Simulation summary

Q: What does MACE-MPA-0 (machine-learned potential) give for L12 FeNi3 (+1% uniaxial deformation along [111])?
A: The total energy per atom referenced to zero strain is 1.118 meV per atom and the stress along the uniaxial loading direction (positive for tension) is 3.199 GPa.

Q: What does PET-OMat-S (machine-learned potential) give for CdZn5S6 (#156) (+3% equibiaxial strain in (0001), other strain components zero)?
A: The total energy per atom referenced to zero strain is 16.85 meV per atom and the avg. in-plane stress (+ = tension) is 3.996 GPa.

Q: What does MACE-MPA-0 (machine-learned potential) give for LaY2LuO6 (#8) ((100)-plane biaxial strain: +1.5%)?
A: The total energy per atom referenced to zero strain is 5.150 meV per atom and the avg. in-plane stress (+ = tension) is 3.696 GPa.

Task: estimate the PBEsol result for Mg2CdZn2Te5 (#44) ((010)-plane biaxial strain: -0.75%).
Answer: total energy per atom referenced to zero strain 0.804 meV per atom and avg. in-plane stress (+ = tension) -0.548 GPa

Q: What does PBEsol give for HfSnO4 (Cmmm) (+2% biaxial strain in the (001) plane)?
A: The total energy per atom referenced to zero strain is 9.773 meV per atom and the avg. in-plane stress (+ = tension) is 6.090 GPa.

Task: estimate the r2SCAN result for an atomically thin sheet of MoTe2 (strained +3.6% along both in-plane axes).
Answer: total energy per atom referenced to zero strain 29.84 meV per atom and average in-plane stress (tensile positive) 3.442 N/m

Q: What does LDA give for ordered Sc0.5In0.5N (#123) (+1% uniaxial deformation along [001])?
A: The total energy per atom referenced to zero strain is 0.827 meV per atom and the stress along the uniaxial loading direction (positive for tension) is 2.477 GPa.

Q: What does PBE give for Ag2CdSn (#156) ((10-10)-plane biaxial strain: +1.5%) (remark: doubtful)?
A: The total energy per atom referenced to zero strain is -1.093 meV per atom.

Task: estimate the PET-OMat-S (machine-learned potential) result for ordered PdGe0.5Si0.5 (#4) ((001)-plane biaxial strain: -2.4%).
Answer: total energy per atom referenced to zero strain 1.260 meV per atom and avg. in-plane stress (+ = tension) -0.517 GPa

Task: estimate the Tersoff (force field) result for 33R-SiC (-0.5% uniaxial deformation along [1-100]).
Answer: total energy per atom referenced to zero strain 0.363 meV per atom and stress along the uniaxial loading direction (positive for tension) -2.249 GPa

Q: What does MACE-MPA-0 (machine-learned potential) give for Nb2AlC MAX phase (P63/mmc) (-2% biaxial strain in the (11-20) plane)?
A: The total energy per atom referenced to zero strain is 10.20 meV per atom and the avg. in-plane stress (+ = tension) is -5.610 GPa.

Q: What does rigid-ion Morse (force field) give for Sr2TiSnO6 (#225) (uniaxial strain ∥ [110]: +3%, transverse dimensions constant)?
A: The total energy per atom referenced to zero strain is 9.814 meV per atom and the stress along the uniaxial loading direction (positive for tension) is 7.971 GPa.

Task: estimate the PET-OMat-S (machine-learned potential) result for LaCu2 (#191) ((11-20)-plane biaxial strain: -0.5%).
Answer: total energy per atom referenced to zero strain 0.248 meV per atom and avg. in-plane stress (+ = tension) -0.337 GPa

Task: estimate the PBE result for AlTaO4 (#12) (sheared by +1.5% between the [010] and [001] axes).
Answer: total energy per atom referenced to zero strain 0.603 meV per atom and shear stress 1.058 GPa

Q: What does PBEsol give for SrCa2F6 (#139) (+3% uniaxial deformation along [100])?
A: The total energy per atom referenced to zero strain is 3.133 meV per atom and the stress along the uniaxial loading direction (positive for tension) is 2.588 GPa.

Q: What does PET-OMat-S (machine-learned potential) give for Sr3VMnO8 (#160) ((0001)-plane biaxial strain: +2%)?
A: The total energy per atom referenced to zero strain is 4.109 meV per atom and the avg. in-plane stress (+ = tension) is 2.212 GPa.